Simulation summary

Compound, Space group, Case, Theory, Remark, Result
body-centered cubic niobium, -, "ruthenium-vacancy complex (RuNb–VNb), in the lowest-energy configuration along its migration path", r2SCAN, the same calculation in PBEsol missed its lab check, "algebraically smallest eigenvalue of P_ij, the elastic dipole tensor (positive if the crystal expands) -14.6 eV; second-largest principal component of the elastic dipole tensor (positive if the defect expands the lattice) -14.6 eV; highest principal component of the elastic dipole tensor, P_max (positive for expansion of the host) -13.8 eV"
OH-terminated amorphous SiO₂ (4.1 OH nm⁻²), -, "band of the rock of CH2 bonded to C and N (mixed with the rock of CH3 bonded to C; one mode per cell) at the reacting site before the step (O)2Hf(NEtMe)2* + H2O → (O)2Hf(NEtMe)(OH)* + HNEtMe (earlier: Hf(NEtMe)4 binds at O-H and loses NEtMe as HNEtMe, then the grafted group loses NEtMe as HNEtMe to another O-H), slab model with a cell area of 1.5 nm²", r2SCAN+rVV10, "not checked against measurements; one small patch, and a learned potential made the glass", IR band intensity per simulation cell (electric field along the surface normal) 0.3 km/mol
reaction MoOCl4(g) + 3 SiH3CH3(g) → MoSi2(s) + SiCl4(g) + CO(g) + 6 H2(g) + 2 CH3(g), -, -, rev-vdW-DF2, "this method missed its lab check, putting depositions too far uphill", ΔE_rxn (electronic) 2.77 eV; Gibbs free energy of reaction at 200 °C and 1 bar partial pressure of each gas -1.19 eV; Gibbs free energy of reaction at 300 °C and 1 bar partial pressure of each gas -1.87 eV; Gibbs free energy of reaction at 400 °C and 1 bar partial pressure of each gas -2.57 eV
reaction Al(C2H5)2(EtCp)* → Al(C2H5)2* + (EtCp)* on Al-terminated Ni2Al3(10-11), -, -, rev-vdW-DF2, -, TS Al···C distance (bond cleavage) 2.59 Å; magnitude of the TS imaginary frequency with the slab atoms held fixed 34 cm⁻¹; net adsorbate charge at the transition state from Bader analysis -1.81 e; ZPVE correction to the forward barrier height -0.01 eV
monoclinic hafnium oxide, P2₁/c, "tin–nitrogen defect pair (Sn_Hf–Nᵢ), charge +2, spin 1/2, about C1 symmetry, nucleus: Hf with 7 O at 2.02 to 2.24 Å and 1 N at 2.60 Å, 2.6 Å from the atom with the most spin", HSE06, the isotropic part lacks core polarization, isotropic hyperfine coupling constant of ¹⁷⁷Hf 9.20 MHz; axial part (A∥ − A_iso)/2 of the ¹⁷⁷Hf hyperfine tensor 0.76 MHz
"SiH₃OCH(CH₃)₂(a) → CH₃CH(CH₃)O(a) + SiH₃(a), Ti₅Si₃(0001), Si/Ti termination", -, -, RPBE//rev-vdW-DF2, "the program warned about an electronic state; the barrier may be too low, as DFT didn't follow the whole path; it probably has a faster way to split", "intrinsic activation energy of the surface step, from the adsorbed reactant 0.28 eV; apparent activation energy relative to the gas-phase reactant -1.45 eV"
"Pd_Al in Al₃Ti(110) (Al termination, depth 4.0 Å)", -, -, BEEF-vdW on rescaled rev-vdW-DF2 geometries, the same calculation in rev-vdW-DF2 missed its lab check on pure metals, substitutional energy of Pd at the Al site (μ_Pd and μ_Al from the pure solids) 0.58 eV
interstitial H atom near the interface of Al₂SiO₅ with GaN(0001), -, "3.9 Å into the GaN from interface 1, the Ga face, (0001), of GaN against Al2SiO5, bonded to 1 N at charge +1, bonded to 3 Ga at charge -1, Fermi level at the VBM of GaN, against H2 molecules", HISS, one site in one model; not checked against measurements, formation energy of the defect with charge q = +1 -1.16 eV
amorphous In-Ga oxide (In:Ga = 1:2), -, "O atom (neighbours Ga at 1.86 Å (which has 3 O), Ga at 1.87 Å (4 O), Ga at 2.33 Å (5 O); 3.0 Å from the defect) at an O vacancy with one H 3.7 Å away (charge 0; as H on metal; the missing O was bonded to 3 Ga; the metals nearest to the vacant site are Ga at 1.7 Å, In at 2.2 Å, In at 2.3 Å, In at 3.0 Å and Ga at 3.4 Å)", HSE06 on r2SCAN geometries, not checked against measurements; a learned potential made the glass; this form is never the stable one in HSE06, ¹⁷O a_iso -19.9 MHz; ¹⁷O hyperfine tensor eigenvalue closest to zero -12.4 MHz; intermediate-magnitude principal component of the oxygen-17 hyperfine interaction -12.7 MHz; oxygen-17 principal hyperfine parameter A of largest magnitude -34.6 MHz
supported Ag_2 cluster on 1L SnS₂ (1T polytype), -, no chemical reaction with the support, HSE06+D3(BJ)//r2SCAN+rVV10, the same calculation in r2SCAN+rVV10 missed its lab check; the program warned about an electronic state, energy of the heaped or upright form relative to the flat-lying form 0.34 eV
hydrogen interstitial near the heterointerface of an amorphous La₂O₃ film on amorphous HfO₂, -, "distance to interface 2 = 5.3 Å, in a-La₂O₃, local coordination 1 La + 1 O at q = +1, 3 La at q = -1", HSE06, "one site in one model; the H stays a proton, with its electrons on the stack's own atoms; this method missed its lab check", "isotropic HFCC (139La) of the atom with the largest spin population, charge state 0 429.6 MHz"
a Se vacancy near the interface of amorphous Al2O3 on monolayer WSe2, -, "1.6 Å into the monolayer WSe2 from interface 1, at a site bonded to 3 W", HSE06+D3(BJ), one site in one model; one charge is only metastable; includes a wider rearrangement of the stack; this method missed its lab check, "vertical charge transition level (-1 → -2, at the charge--1 geometry) above the valence band edge of monolayer WSe₂ 2.12 eV; relaxation energy after the vertical transition from charge -1 to -2 0.25 eV; vertical charge transition level (-2 → -1, at the charge--2 geometry) above the valence band edge of monolayer WSe₂ 1.63 eV; relaxation energy after the vertical transition from charge -2 to -1 0.23 eV; 1D configuration coordinate offset ΔQ, charge states -1/-2 2.7 amu^½ Å"
dititanium nitride, P4₂/mnm, substitutional hafnium impurity at the titanium site (HfTi), optB86b-vdW on r2SCAN geometries, not checked against measurements, solution energy of Hf relative to bulk Hf and bulk Ti 0.47 eV
"SiMe3Cl adsorbed on Ge(110), with one H on each top Ge atom", -, "coverage 0.74 per nm², intact", HSE06-D3//r2SCAN+rVV10, not checked against measurements, binding energy to the surface (negative if bound) -0.41 eV
amorphous In-Ga-Zn oxide (In:Ga:Zn = 3:2:1), -, "Zn atom (bonded to 4 O at 1.93 to 2.06 Å), defect-free, quenched sample 4", r2SCAN with semicore states, such values missed their lab check; a learned potential made the glass, zinc-67 quadrupolar coupling C_Q 22.1 MHz
reduced-density amorphous InGaZnO₄ (ρ = 5.53 g cm⁻³), -, "O atom (bonded to 2 In and 1 Ga; 2.78 Å from the defect) at an O vacancy with one H 3.2 Å away (charge -1; as H on metal; the missing O was bonded to 3 In and 1 Ga; the metals nearest to the vacant site are Zn at 1.4 Å, In at 1.8 Å, In at 2.3 Å, Ga at 3.0 Å and Ga at 3.5 Å)", LAK on r2SCAN geometries, "such values missed their lab check; a learned potential made the glass; metals trap two of the electrons, and in HSE06 such forms are almost never as stable as charge +1; includes a lasting rearrangement of the glass; the sign means little, as η is near 1", ¹⁷O quadrupole coupling C_Q (eQV_zz/h) -4.31 MHz
non-crystalline Ga-Zn oxide of metal composition Ga:Zn = 2:1, -, "O atom (neighbours Ga at 1.83 Å (which has 4 O), Zn at 1.86 Å (4 O), Zn at 1.95 Å (4 O)), melt-quench model no. 6, without defects, 1 eV smearing, energy calibration from the experimental ZnO peak position", r2SCAN with a full core hole, not checked against measurements; a learned potential made the glass, cross section at the 1st of 3 maxima in the O K-edge NEXAFS spectrum 0.78 Mb; O K-edge absorption cross section at the 2nd of 3 peaks 0.94 Mb; O K-edge XANES peak cross-section (peak 3 of 3) 1.00 Mb
zinc-blende cadmium telluride, F-43m, "vacancy–hydrogen defect pair (V_Te–Hᵢ), charge +1, C2v symmetry, atom: the defect's H, with 2 Cd as neighbours", r2SCAN, -, highest single-atom vibrational wavenumber with all other atoms frozen 1102 cm⁻¹; Einstein wavenumber along the intermediate principal axis (all other atoms fixed) 657 cm⁻¹; Einstein wavenumber along the softest principal axis (all other atoms fixed) 507 cm⁻¹
the reaction Al(CH3)2Cl* → Al(CH3)2* + Cl* on Al/Ni-terminated NiAl(110) precovered with 3.0 (EtCp) per nm², -, 1.64 nm² cell, r2SCAN+rVV10//rev-vdW-DF2, the same calculation in rev-vdW-DF2 missed its lab check on clean surfaces' barriers; getting through the layer probably has a higher barrier, apparent activation energy relative to the gas-phase reactant 0.03 eV
aqueous-phase scission of the germanium–silicon bond in GeH₂(OH)-SiH₃ (a molecular model for SiGe) by the NH₂O⁻ ion, -, "associative pathway, 3 additional explicit waters, etchant concentration 1 mol/L", r2SCAN-D4/SMD//B3LYP-D4, this method missed its lab check; the change with temperature is unreliable; ωB97M-V's barriers for Ge and SiGe are far above those from measured etch rates, lg(k/s⁻¹) per bond from Eyring theory at 80 °C and c(etchant) = 1 mol/L -1.2
"layered hexagonal phase of AlN containing zinc at 16.7% and titanium at 16.7% of the cation sites, constrained to stay flat", -, "ε_xx = ε_yy = -1% referred to the wurtzite phase's (0001) plane, one SQS realization, Al₃₂Zn₈Ti₈N₄₈", r2SCAN+rVV10, not checked against measurements, film energy relative to the wurtzite-type film 401.0 meV per formula unit
clean TiN(100) slab, -, "C atom (bonded to O and Ru, and to Ti of the surface; one of 2 alike) of intact adsorbed RuCpEt(CO)2, θ = 0.86 nm⁻²", r2SCAN+rVV10, -, bond length d(C-O) 1.23 Å; bond length d(C-Ru) 1.87 Å; bond length between adsorbate C and surface Ti 2.24 Å; vertical offset Δz from the highest non-H atom of the pre-adsorption surface 2.0 Å
Si adatom on Ni/Si-terminated δ-Ni2Si(001), -, "unreconstructed surface, lowest-energy termination", PBEsol, not checked against measurements; its lowest form is Si on Ni's site plus Ni adatom; this ideal face wouldn't be stable in equilibrium, "effective formation energy E_f,eff at T = 300 °C, referenced to the stoichiometric bulk 0.81 eV"
beta-silicon nitride, P6₃/m, "germanium–magnesium defect pair (GeSi–MgSi), charge -1, spin 1/2, about Cs symmetry, nucleus: Si with 4 N at 1.72 to 1.73 Å, 1.73 Å from the atom with the most spin", HSE06, the isotropic part lacks core polarization, isotropic hyperfine constant a(²⁹Si) 29.0 MHz; A_dip(²⁹Si) (A∥ = A_iso + 2A_dip) 0.37 MHz
non-crystalline In-Zn oxide of metal composition In:Zn = 1:5, -, metal with a share of the trapped electrons at an O vacancy (charge 0), r2SCAN, "such values missed their lab check, which had only other elements; a learned potential made the glass; some sites may ionize in a larger cell; some sites include a lasting rearrangement of the glass", "unsigned ¹¹⁵In QCC (C_Q), avg. of 11 In sites 207 MHz; lowest absolute value of C_Q(¹¹⁵In) across 11 sites occupied by indium 84 MHz; magnitude of the ¹¹⁵In NQCC C_Q, highest of 11 In-occupied sites 345 MHz; standard deviation (1σ) of the magnitude of the ¹¹⁵In quadrupolar coupling constant C_Q over 11 In sites 98 MHz; ¹¹⁵In NMR quadrupolar coupling magnitude abs(C_Q), averaged over the 5 sites with 3 In–O bonds each 284 MHz; ¹¹⁵In NMR quadrupolar coupling magnitude abs(C_Q), averaged over the 5 sites with 4 In–O bonds each 147 MHz"
"Sr,Ta-codoped polar orthorhombic HfO₂ (Pca2₁) with 6.25% Sr and 12.5% Ta on the cation sites", -, "stress-free, one Hf₂₆Ta₄Sr₂O₆₄ SQS, homogeneous ferroelectric reversal, oxygen shifting across the cation planes via the Pbcm phase", HSE06 on r2SCAN+rVV10 geometries, -, theoretical energy band gap (at the transition state) 4.89 eV
Ta₄N₅, I4/m, hafnium at an interstitial site (Hfᵢ), r2SCAN, not checked against measurements; it pushes an atom of Ta off its site, E_sol(Hf) vs. bulk Hf -0.82 eV
"initially bare Si(100), with buckled dimers (p(2×2)), after adding 13.5 F per nm²", -, "one impact of a neutral 25 eV Xe atom, incident along the normal, on a line that passes 0.72 Å from F 1.0 Å above the top and 1.81 Å from Si 0.2 Å below the top, slab at 0 K, depths below the host's highest atom, negative above it", r2SCAN molecular dynamics, "the total energy wasn't well conserved; one trajectory, not a mean", instantaneous projectile kinetic energy (t = 1.3 fs) 25.01 eV; instantaneous projectile kinetic energy (t = 11.6 fs) 24.92 eV; instantaneous projectile kinetic energy (t = 22.4 fs) 24.00 eV; instantaneous projectile kinetic energy (t = 33.6 fs) 19.55 eV; instantaneous projectile kinetic energy (t = 38.6 fs) 16.60 eV; instantaneous projectile kinetic energy (t = 47.7 fs) 12.21 eV
"Si nitride Si-N scission by HF (Si(OH)₃-NH₂ cluster, aqueous phase)", -, "no additional explicit waters, 1 M etchant, associative pathway", ωB97M-V/C-PCM//B3LYP-D4, this method missed its lab check; ωB97M-V's Si-N barriers are far below those from measured etch rates, "free energy of activation ΔG_act (25 °C, max. rise from reactants or any prior minimum) 19.8 kJ/mol; lg(k/s⁻¹) per bond from Eyring theory at 25 °C and c(etchant) = 1 mol/L 9.3"
amorphous In-Ga-Zn oxide (In:Ga:Zn = 1:3:2), -, "O atom (bonded to 1 Ga and 3 Zn; 3.99 Å from the defect) at an O vacancy (charge 0; the missing O was bonded to 1 In and 2 Ga; nearest metals Ga at 1.8 Å, In at 1.8 Å, Ga at 2.8 Å, Ga at 3.3 Å and Zn at 3.3 Å)", r2SCAN, not checked against measurements; a learned potential made the glass; with the core hole its sign may differ, initial-state O 1s core-level shift (CLS) from the mean O binding energy in the defect-free film 0.50 eV; initial-state chemical shift of the O 1s XPS binding energy from the same atom's defect-free value -0.08 eV
gaseous GeHBr, -, name: bromogermylene, binary-encounter-Bethe (BEB) theory on G0W0 levels//ωB97X-D3(BJ), not checked against measurements, total electron ionization cross section at 70 eV 8.76 Å²; total electron ionization cross section at 100 eV 7.99 Å²; total electron ionization cross section at 200 eV 5.78 Å²; total electron ionization cross section at 500 eV 3.15 Å²; total electron ionization cross section at 1000 eV 1.85 Å²
aqueous-phase scission of the Si-O linkage by OH⁻ in the Si(CH₃)(OH)₂-OSiH₃ cluster representing an organosilicate low-κ dielectric, -, "A-type (associative) path, +1 explicit H2O, 1 M etchant", ωB97M-V/SMD//B3LYP-D4, "this method missed its lab check; with so few waters the separated reactants lie too high, so the etchant seems too reactive", electronic energy change on forming the reactant complex from the isolated reactants -79.6 kJ/mol; electronic energy of TS1 (Si–O bond formation and H transfer) relative to the separated reactants -29.7 kJ/mol; electronic energy ΔE of the addition intermediate referenced to the free reactants -59.4 kJ/mol; electronic energy of the silicon–oxygen bond cleavage transition state (TS2) referenced to the infinitely separated reactants -50.2 kJ/mol; ΔE_elec of the product complex vs. separated reactants -82.8 kJ/mol